DFT results

RhBi3 [Im-3] by r²SCAN => formation enthalpy -0.18 eV atom⁻¹
Cu₃Rh₄O₈ [No. 166], double counting: following, bands: r2scan, kelvin: 600 by r²SCAN+DMFT at 600 K (remark: with mostly assumed scattering) => κ_e(600 K) from paramagnetic DMFT 1.5 W/m-K
Sc₂SiBSe [No. 194], (112̄4) face by r²SCAN => surface energy 1.26 J/m2
SrHgSiS₄ [No. 34] by r²SCAN+rVV10 => lowest eigenvalue of the piezoelectric strain tensor d_3jk (field along polar axis 3) -2.6 pC/N, max. thickness-shear k² 1.0 %, highest e31,f of a substrate-clamped film 0.21 C m⁻², maximum energy harvesting figure of merit e31,f²/ε 0.4 GPa
ZnN₂O₂F₄ [No. 59] by the Bethe-Salpeter equation for an X-ray absorption spectrum (on r²SCAN's bands) => Bethe–Salpeter N 1s photoabsorption cross section at the lowest-energy peak 17.14 Mb
K₄ZnMnV₄O₁₄ [No. 81] by r²SCAN+U => calculated density 2.90 g/cc, formation energy with respect to competing phases 0 meV/atom
CoNi₂Pt [No. 123] by r²SCAN => net magnetic moment μ 1.01 μB per atom
NdCrGeO₅ [No. 55] by r²SCAN (remark: 4f moments left out) => largest site-resolved magnetic moment 2.35 μB, volume magnetization μ_0M 0.00 T, E(lowest non-FM order) − E(FM) -57 meV per magnetic atom